ZnBa₂Te₂F₂ (space group P-4m2) by PBEsol => bulk modulus 45 GPa
Ba₄SbI₅ (space group C2/m) by PBEsol => bulk modulus 9 GPa
NbWTa (space group Amm2) by PBEsol => bulk modulus 232 GPa
TaHf₂S₃Te₃ (space group P3m1) by rVV10 => bulk modulus 35 GPa